First-principles data

Task: estimate the HSE06 result for CoAlNO (Pmc21) (remark: not the ground state).
Answer: computed VBM–CBM gap 3.01 eV

Task: estimate the r²SCAN result for CsH3Cd2S2O10 (C2/m).
Answer: Hill-averaged shear modulus G_H 19.26 GPa, polycrystalline Young's modulus (Hill) 48.64 GPa, Poisson's ratio (Voigt–Reuss–Hill average) 0.263, isotropic aggregate V_P 3.791 km s⁻¹ and v_t (polycrystal) 2.150 km s⁻¹

Task: estimate the HSE06 result for MoCr2InB4 (molybdenum chromium indium boride) (Pmmm).
Answer: E_form -0.01 eV per atom

Q: What does HSE06+BSE give for H4GeNCl3 (R3)?
A: The median optical transition energy is 6.529 eV.

Q: What does PBEsol give for TiNbCd8 intermetallic (P4/m)?
A: The E_form is 0.21 eV per atom.

Task: estimate the r²SCAN+SOC result for La4PtSeS2 (Cmmm).
Answer: electronic density of states near the Fermi level (within about 0.4 eV) 0.643 states/eV per atom

Task: estimate the OFR2 result for Hf2V3Rh intermetallic (R-3m) (+1% biaxial strain in the (0001) plane).
Answer: electronic density of states near the Fermi level (within about 0.2 eV) 0.586 states/eV per atom

Q: What does PET-OMAD-S (machine-learned potential) give for MgPb2ZnTe4 (magnesium lead zinc telluride) (Pmm2)?
A: The V/N is 37.6 Å3/atom.